We ran AM05 on MoCdF6 (R-3) and found that its max. atomic spin moment ms is 1.678 μ_B.

When GdBa2SbO6 double perovskite is calculated with LC-ωPBE, the max. atomic spin moment ms is 6.797 μ_B.

We ran WC on Ir6MnTa (P4/mmm) (ferromagnetic alignment) and found that its max. atomic spin moment ms is 2.887 μ_B.

When V2TaHfO6 (R3) (at the lattice parameters of TiTaV2O6) is calculated with HSE06, the max. atomic spin moment ms is 2.504 μ_B.

When CrLiK2H6 (P-3m1) is calculated with MS2, the max. atomic spin moment ms is 2.649 μ_B.

We ran AM05 on CuK2C2O6 (Fdd2) (6 GPa) and found that its max. atomic spin moment ms is 0.530 μ_B.

We ran CAM-B3LYP on Ag2MnSeO6 (R3) (spins parallel) and found that its max. atomic spin moment ms is 2.888 μ_B.

When C6H8Cl6Cu2N4 (P-1) (biaxially strained by -2.4% in the (001) plane) is calculated with SOGGA11 (remark: not the ground state), the max. atomic spin moment ms is 0.537 μ_B.

When Eu2MgH6 (P-3m1) is calculated with WC, the max. atomic spin moment ms is 6.779 μ_B.

When Cu2EuBaSe2F2 (P4mm) (biaxially strained by -2% in the (001) plane) is calculated with HSE06, the max. atomic spin moment ms is 6.714 μ_B.

We ran HSE06 on InMoMg2O6 (R3) and found that its max. atomic spin moment ms is 0.872 μ_B.

When FeMnCsO6 (P-31m) is calculated with HSE06 (remark: not the ground state), the max. atomic spin moment ms is 2.543 μ_B.